## α-quartz SiO2 (P3221), B on Si's site next to C on O's site, charge +1, C1 symmetry, local vibrational mode: the 3rd highest of 4
PBEsol at r2SCAN's lattice results
remark: its lab check passed, but had no case like this
harmonic frequency: 1292 cm-1